Simulation summary

optB86b-vdW on r2SCAN geometries predicts that silver impurity atoms dissolved in tantalum carbide (space group Fm-3m) (rich limits set by the pure elements or spontaneous vacancies, ignoring other compounds) (remark: not checked against measurements) has an equilibrium activation energy of diffusion as an interstitial, from its most stable site (Ta-rich) of 8.35 eV and an equilibrium activation energy of diffusion as an interstitial, from its most stable site (C-rich) of 8.94 eV.
PBEsol on r2SCAN geometries predicts that ruthenium impurity atoms dissolved in hafnium nitride (space group Fm-3m) (rich limits set by the pure elements or spontaneous vacancies, ignoring other compounds) (remark: not checked against measurements; this route is in doubt) has an equilibrium activation energy of diffusion as an interstitial, from its most stable site (Hf-rich) of 5.56 eV and an equilibrium activation energy of diffusion as an interstitial, from its most stable site (N-rich) of 7.35 eV.
PBEsol on r2SCAN geometries predicts that molybdenum impurity atoms dissolved in zirconium nitride (space group Fm-3m) (rich limits set by the pure elements or spontaneous vacancies, ignoring other compounds) (remark: not checked against measurements) has an equilibrium activation energy of diffusion as an interstitial, from its most stable site (Zr-rich) of 8.59 eV and an equilibrium activation energy of diffusion as an interstitial, from its most stable site (N-rich) of 11.56 eV.
RPBE on r2SCAN geometries predicts that sodium impurity atoms dissolved in tungsten disilicide (space group I4/mmm) (rich limits set by the pure elements or spontaneous vacancies, ignoring other compounds) (remark: not checked against measurements; may not be converged with the cell's size; this route is in doubt) has an equilibrium activation energy of diffusion as an interstitial, from its most stable site (W-rich) of 7.23 eV and an equilibrium activation energy of diffusion as an interstitial, from its most stable site (Si-rich) of 6.91 eV.
optB86b-vdW on r2SCAN geometries predicts that tungsten impurity atoms dissolved in tantalum disilicide (space group P6_222) (rich limits set by the pure elements or spontaneous vacancies, ignoring other compounds) (remark: not checked against measurements) has an equilibrium activation energy of diffusion as an interstitial, from its most stable site (Ta-rich) of 5.88 eV and an equilibrium activation energy of diffusion as an interstitial, from its most stable site (Si-rich) of 7.24 eV.
r2SCAN gives copper impurity atoms dissolved in iridium oxide (space group P4_2/mnm) (rich limits set by the pure elements or spontaneous vacancies, ignoring other compounds) (remark: not checked against measurements; a structure wasn't relaxed in its final electronic state; this route is in doubt) an equilibrium activation energy of diffusion as an interstitial, from its most stable site (Ir-rich) of 1.91 eV and an equilibrium activation energy of diffusion as an interstitial, from its most stable site (O-rich) of 4.76 eV.
r2SCAN gives dissolved Cu in MoN (space group Pnma) (rich limits set by the pure elements or spontaneous vacancies, ignoring other compounds) (remark: not checked against measurements; the perfect host can distort, which makes this less sure; this route is in doubt) an equilibrium activation energy of diffusion as an interstitial, from its most stable site (Mo-rich) of 6.48 eV and an equilibrium activation energy of diffusion as an interstitial, from its most stable site (N-rich) of 7.51 eV.
RPBE on r2SCAN geometries gives cobalt impurity atoms dissolved in tantalum nitride (space group P-6m2) (rich limits set by the pure elements or spontaneous vacancies, ignoring other compounds) (remark: not checked against measurements) an equilibrium activation energy of diffusion as an interstitial, from its most stable site (Ta-rich) of 7.21 eV and an equilibrium activation energy of diffusion as an interstitial, from its most stable site (N-rich) of 9.10 eV.